Computed values

alpha-titanium aluminum carbide 312 was studied in AM05, where its near-Fermi-level density of states (DOS, window half-width ≈ 0.4 eV) equals 0.322 states/eV per atom.

Within r2SCAN-L, LaSc3S4 (Pm-3m) is found to have a near-Fermi-level density of states (DOS, window half-width ≈ 0.4 eV) of 0.660 states/eV per atom and an excess enthalpy over a mechanical mixture of Fm3̄m ScS and Fm3̄m LaS of 158.3 meV/atom.

Within vdW-DF3-opt2, tetragonal ScTiGe (P4/nmm, No. 129) is found to have a near-Fermi-level density of states (DOS, window half-width ≈ 0.4 eV) of 0.883 states/eV per atom.

Within rev-vdW-DF2, monoclinic NbSeS₄ (C2/c, No. 15) is found to have a near-Fermi-level density of states (DOS, window half-width ≈ 0.4 eV) of 0.350 states/eV per atom and a Γ-point frequency of the computational cell's topmost phonon branch of 386.5 cm⁻¹.

orthorhombic Ti₅NbC₂N₄ (Amm2, No. 38) was studied in r2SCAN, where its near-Fermi-level density of states (DOS, window half-width ≈ 0.4 eV) equals 0.425 states/eV per atom.

Within LDA, trigonal Ti₃PtSe₈ (P3̄m1, No. 164) is found to have a near-Fermi-level density of states (DOS, window half-width ≈ 0.4 eV) of 0.387 states/eV per atom.

hexagonal rhenium diboride (ReB₂) (P6₃/mmc, No. 194) was studied in r2SCAN, where its near-Fermi-level density of states (DOS, window half-width ≈ 0.4 eV) equals 0.351 states/eV per atom.

HfGeSe4 (I41/a) (+2.4% uniaxial strain along [100]) was studied in HSE12s, where its near-Fermi-level density of states (DOS, window half-width ≈ 0.4 eV) equals 0.128 states/eV per atom, its strain energy E_s equals 4.930 meV/atom and its uniaxial stress σ (positive in tension) equals 2.938 GPa.